Computed values

AlN (aluminium nitride), vacancy–Zr defect pair (Vac_Al–Zr_Al), charge -1, spin 1/2, about C1 symmetry, nucleus: N with 3 Al at 1.87 to 1.89 Å, with the most spin by HSE06 => smallest-magnitude principal value of the ¹⁴N hyperfine tensor -8.73 MHz, principal component of A(¹⁴N) with the second-largest magnitude -8.85 MHz, principal ¹⁴N hyperfine coupling constant of largest magnitude 105 MHz, part of the ¹⁴N hyperfine constant a_iso due to core-electron spin polarization -37.4 MHz
BN (boron nitride) (space group F4̄3m), Mg–C defect pair (Mg_B–C_N), charge +1, spin 1/2, about C1 symmetry, nucleus: N with 3 B at 1.52 to 1.53 Å and 1 Mg at 1.93 Å, with the most spin by HSE06 (remark: probably depends on the cell's size) => smallest-magnitude principal value of the ¹⁴N hyperfine tensor -5.68 MHz, principal component of A(¹⁴N) with the second-largest magnitude -5.68 MHz, principal ¹⁴N hyperfine coupling constant of largest magnitude 59.3 MHz, part of the ¹⁴N hyperfine constant a_iso due to core-electron spin polarization -21.7 MHz
beta-trisilicon tetranitride (space group P6₃/m), O–Hf defect pair (Oᵢ–Hf_Si), charge -1, spin 1/2, about C1 symmetry, nucleus: N with 2 Si at 1.70 to 1.78 Å and 1 Hf at 2.08 Å, 2.06 Å from the atom with the most spin by HSE06 (remark: this charge is never the stable one) => smallest-magnitude principal value of the ¹⁴N hyperfine tensor -10.8 MHz, principal component of A(¹⁴N) with the second-largest magnitude -11.0 MHz, principal ¹⁴N hyperfine coupling constant of largest magnitude 66.2 MHz, part of the ¹⁴N hyperfine constant a_iso due to core-electron spin polarization -26.0 MHz
wurtzite GaN (space group P63mc), Li on Ga's site next to Mn on Ga's site, charge +1, spin 1/2, about Cs symmetry, nucleus: N with 3 Ga at 1.94 Å, 5.13 Å from the atom with the most spin by HSE06 (remark: the ground state is unsure; may not be the lowest state of this charge; may be spin-contaminated) => smallest-magnitude principal value of the ¹⁴N hyperfine tensor 7.86 MHz, principal component of A(¹⁴N) with the second-largest magnitude 7.91 MHz, principal ¹⁴N hyperfine coupling constant of largest magnitude -101 MHz, part of the ¹⁴N hyperfine constant a_iso due to core-electron spin polarization 36.9 MHz
Si₂N₂O (disilicon dinitride oxide) (space group Cmc2₁), Al–Al defect pair (Al_Si–Al_Si), charge -1, spin 1/2, about C1 symmetry, nucleus: N with 2 Si at 1.68 to 1.70 Å and 1 Al at 1.82 Å, 2.85 Å from the atom with the most spin by HSE06 => smallest-magnitude principal value of the ¹⁴N hyperfine tensor 3.97 MHz, principal component of A(¹⁴N) with the second-largest magnitude 4.11 MHz, principal ¹⁴N hyperfine coupling constant of largest magnitude 10.0 MHz, part of the ¹⁴N hyperfine constant a_iso due to core-electron spin polarization -1.80 MHz